formula & symmetry & theory & remark & formation energy per atom [eV atom⁻¹] \\
\hline
NiAgAl4 & P4/mmm & PBEsol & - & -0.3 \\
Fe2ZrSn2 & I4/mmm & PET-OMat-S (machine-learned potential) & - & 0.1 \\
half-Heusler MgPtSn & - & HSE06 & - & -0.8 \\
TiRhCu2 & I4/mmm & revTPSS & doubtful: it includes the strain energy of another functional's geometry & -0.4 \\
Cd3Hg2ZnSe6 & P3m1 & MACE-MPA-0 (machine-learned potential) & - & -0.5 \\
PbCdSn2S4 & P2/m & HSE06 & - & -0.4 \\
TiAuB & P-3m1 & MACE-MPA-0 (machine-learned potential) & - & -0.7 \\
CaZrPI & R3m & r2SCAN & - & -1.3 \\
AuSO4 & I-4 & PBEsol & - & -0.8 \\
Sn2LaPt & Cmcm & PBEsol & - & -0.9 \\
Cu2TiTe3 & P2_1/m & PET-OMat-S (machine-learned potential) & doubtful: it includes the strain energy of another functional's geometry & -0.4 \\
BePb5S4Te2 & P3m1 & PBEsol & - & -0.3 \\
Ge2Si & P-62m & LDA & doubtful: it includes the strain energy of another functional's geometry & 0.4 \\
Co8RuIr & P3m1 & r2SCAN & doubtful: it includes the strain energy of another functional's geometry & 0.1 \\
CrMo2Mn6Si3 & C2/m & rMS-RPBEl & doubtful: it includes the strain energy of another functional's geometry & -0.2 \\
KAgZn2F6 & P4/mmm & r2SCAN & - & -2.4 \\